HSE06 at r2SCAN's lattice gives a F_N-Zn_Ga pair in wurtzite gallium nitride (charge +1, Cs symmetry) an average F–Ga bond length over 3 bonds to the defect F of 2.142 Å.